Calculated properties

L12 LaPd3 (Pm-3m) by r²SCAN => formation energy per atom -0.8 eV atom⁻¹
Ni2NaO4 (R-3m) by r2SCAN+U => formation energy per atom -1.1 eV atom⁻¹
ThCuTlSeS2 (Cmcm) by r²SCAN => formation energy per atom -1.3 eV atom⁻¹
Ru8Al3Ge4Si3 (P4mm) by r²SCAN => formation energy per atom -0.6 eV atom⁻¹
InCuI4 (I-4) by HSE => formation energy per atom -0.6 eV atom⁻¹
BaLuGaTaN3 (Cmcm) by r²SCAN => formation energy per atom -1.3 eV atom⁻¹
Ti6CsSb8 (P6/mmm) by r2SCAN+rVV10 => formation energy per atom -0.5 eV atom⁻¹
IrRh2S4 (P-1), spin polarisation off by r2SCAN+rVV10 => formation energy per atom -0.5 eV atom⁻¹
Au17OsZr36C18 (P-6m2) by r²SCAN => formation energy per atom -0.7 eV atom⁻¹
MoNb5Sb4Te10 (Fmm2) by r2SCAN+rVV10 => formation energy per atom -0.4 eV atom⁻¹
SnSc17Se18S18 (P-1) by r²SCAN => formation energy per atom -1.6 eV atom⁻¹
Cu7Ge2 (P21/m) by r²SCAN => formation energy per atom 0.0 eV atom⁻¹
MgGeN2 (magnesium germanium nitride) (P-6) by r²SCAN => formation energy per atom -0.6 eV atom⁻¹
AlFe6B6 (Cmmm) by r²SCAN => formation energy per atom -0.3 eV atom⁻¹
Zr5Bi2O13 (P21/c) by r²SCAN => formation energy per atom -3.1 eV atom⁻¹
Sn3NiPr (Cmmm) by r²SCAN => formation energy per atom -0.6 eV atom⁻¹
Sr2Si3O8 (P-1) by HSE => formation energy per atom -3.1 eV atom⁻¹
V5Ta5Rb6O28 (Pm) by r²SCAN => formation energy per atom -2.8 eV atom⁻¹
La3PbC (Pm-3m) by r2SCAN+rVV10 => formation energy per atom -0.6 eV atom⁻¹
Na6Ca4O26S6 (P3) by r²SCAN => formation energy per atom -2.2 eV atom⁻¹
BiSn2Ga (I-42d) by r²SCAN => formation energy per atom 0.0 eV atom⁻¹
RuMgSrSi2 (P4/nmm) by GGA-PBEsol => formation energy per atom -0.5 eV atom⁻¹
Hf4Zr5N10 (P63/mmc) by r²SCAN => formation energy per atom -1.8 eV atom⁻¹
MoW6Ba21O42 (R-3) by r2SCANh => formation energy per atom -2.9 eV atom⁻¹